{"formula": "BrF3", "sg": "Cmc21", "case": "-0.5% biaxial strain in the (001) plane", "xc": "HSE06@PBE", "computed band gap Eg [eV]": 3.77}
{"formula": "Pb2HfTiO6", "sg": "Fm-3m", "case": "+2.4% uniaxial strain along [110]", "xc": "LDA+U", "remark": "doubtful", "orientationally averaged effective hole mass (harmonic average) [m₀]": 0.443}
{"formula": "cubic AlF3", "case": "+0.75% biaxial strain in the (111) plane", "measured": "unstrained AlF3 (R-3c): band gap 11.0 eV (approximate value)", "xc": "GW (G0W0 from PBEsol)", "computed Eg (direct) [eV]": 13.25}
{"formula": "InGaAs2", "sg": "Cm", "xc": "DFT (PBE)", "lattice parameter along the a axis [Å]": 21.97, "b-axis length [Å]": 4.224, "lattice parameter c [Å]": 7.317, "ρ [g/cm³]": 5.204, "mean nearest-neighbor separation [Å]": 2.537, "lattice parameter β (conventional cell) [deg]": 109.5}